Calculations on alpha-quartz silicon(IV) oxide (under uniaxial strain of -3.6% in the [0001] direction, other dimensions fixed) with non-SCC DFTB (tight binding) yield a strain-induced change in total energy of 3.606 meV/atom and a uniaxial stress σ (positive in tension) of -2.686 GPa.

Calculations on CoIr7Sc4 (space group No. 12) (+0.8% strain applied along the [001] axis) with PBE (remark: doubtful: it includes the strain energy of another functional's geometry) yield a strain-induced change in total energy of -1.417 meV/atom.

With CHGNet 0.3.0 (machine-learned potential), we obtain for a sheet of WNbTe4 (+4% biaxial strain in its plane) a strain-induced change in total energy of -8.680 meV/atom and a mean in-plane 2D stress (positive = tensile) of 0.372 N/m.

Calculations on B2NP (space group Cm) (+2.4% uniaxial strain along [001], other dimensions held) with PBE+D3 yield a strain-induced change in total energy of 9.498 meV/atom and a uniaxial stress σ (positive in tension) of 12.66 GPa.

With MACE-MPA-0 (machine-learned potential), we obtain for InGaAlSb3 (space group P3m1) (+3.6% uniaxial strain along [11-20], other dimensions held) a strain-induced change in total energy of 9.655 meV/atom and a uniaxial stress σ (positive in tension) of 2.601 GPa.

Calculations on SnSiGe2 (space group R3m) (+1% biaxial strain in the (10-10) plane, other dimensions held) with PET-OMat-S (machine-learned potential) yield a strain-induced change in total energy of 2.058 meV/atom and an average of the two in-plane principal stresses (tension taken as positive) of 1.271 GPa.

With PBE, we obtain for wurtzite boron monophosphide (biaxially strained by -1% in the (0001) plane) a strain-induced change in total energy of 3.464 meV/atom and an average of the two in-plane principal stresses (tension taken as positive) of -4.759 GPa.

With EAM (force field), we obtain for Ni9PtFe2 (space group No. 123) (biaxially strained by +3% in the (001) plane) a strain-induced change in total energy of 7.235 meV/atom and an average of the two in-plane principal stresses (tension taken as positive) of 2.886 GPa.

Calculations on In3Ga5Te3Se5 (space group P3m1) (-0.8% biaxial strain in the (11-20) plane) with PBE+D3(BJ) yield a strain-induced change in total energy of 0.701 meV/atom and an average of the two in-plane principal stresses (tension taken as positive) of -0.458 GPa.

With PBEsol, we obtain for a sheet of WMoS2Se2 (-0.8% biaxial strain in its plane) a strain-induced change in total energy of 2.133 meV/atom and a mean in-plane 2D stress (positive = tensile) of -1.319 N/m.

With LDA, we obtain for zirconium monotelluride (space group No. 187) (biaxially strained by -0.75% in the (0001) plane) a strain-induced change in total energy of 0.995 meV/atom and an average of the two in-plane principal stresses (tension taken as positive) of -1.023 GPa.

Calculations on a sheet of SnSiS2Se2 (+6% biaxial strain in its plane) with r²SCAN yield a strain-induced change in total energy of 79.06 meV/atom and a mean in-plane 2D stress (positive = tensile) of 4.965 N/m.

Calculations on WV2TiN4 (space group No. 25) (biaxially strained by +1.6% in the (001) plane) with PET-OMat-S (machine-learned potential) yield a strain-induced change in total energy of 11.10 meV/atom and an average of the two in-plane principal stresses (tension taken as positive) of 11.62 GPa.

With PBE, we obtain for Ba2CaWO6 (space group I4/m) (+1.2% biaxial strain in the (110) plane) a strain-induced change in total energy of 3.257 meV/atom and an average of the two in-plane principal stresses (tension taken as positive) of 2.794 GPa.

Calculations on cubic double perovskite barium yttrium niobate (biaxially strained by +0.75% in the (110) plane) with PBE yield a strain-induced change in total energy of 1.180 meV/atom and an average of the two in-plane principal stresses (tension taken as positive) of 1.840 GPa.

With LDA, we obtain for AlBN2 (space group No. 156) (biaxially strained by -2.4% in the (0001) plane) a strain-induced change in total energy of 18.42 meV/atom and an average of the two in-plane principal stresses (tension taken as positive) of -16.11 GPa.

With PBE+D2, we obtain for AlN (space group Fm-3m) (+0.8% biaxial strain in the (111) plane) a strain-induced change in total energy of 2.226 meV/atom and an average of the two in-plane principal stresses (tension taken as positive) of 5.433 GPa.

Calculations on bismuth orthotantalate (space group No. 141) (-2% strain applied along the [001] axis) with PBEsol yield a strain-induced change in total energy of 3.940 meV/atom and a uniaxial stress σ (positive in tension) of -3.988 GPa.

Calculations on zinc tin trioxide (space group No. 161) (-0.75% strain applied along the [0001] axis) with PET-OMAD-S (machine-learned potential) yield a strain-induced change in total energy of 0.326 meV/atom and a uniaxial stress σ (positive in tension) of -1.248 GPa.

Calculations on platinum disulphide (space group No. 164) (under uniaxial strain of +1.6% in the [1-100] direction, other dimensions fixed) with GFN1-xTB (tight binding) yield a strain-induced change in total energy of -54.69 meV/atom and a uniaxial stress σ (positive in tension) of -0.787 GPa.

Calculations on ZnCd3Te4 (space group No. 8) (biaxially strained by +3% in the (001) plane) with r²SCAN (remark: doubtful) yield a strain-induced change in total energy of 10.19 meV/atom.

Calculations on Ti5HfN6 (space group No. 10) (-3.6% (001) biaxial strain, out-of-plane dimension fixed) with PET-OMat-S (machine-learned potential) yield a strain-induced change in total energy of 54.32 meV/atom and an average of the two in-plane principal stresses (tension taken as positive) of -25.98 GPa.

With rigid-ion Morse (force field), we obtain for Ge3SiO8 (space group R-3) (-1.2% biaxial strain in the (0001) plane) a strain-induced change in total energy of 4.101 meV/atom and an average of the two in-plane principal stresses (tension taken as positive) of -6.420 GPa.

Calculations on Ba2TiSnO6 (space group P4/mmm) (-0.8% biaxial strain in the (100) plane) with PET-OMat-S (machine-learned potential) yield a strain-induced change in total energy of 1.664 meV/atom and an average of the two in-plane principal stresses (tension taken as positive) of -2.426 GPa.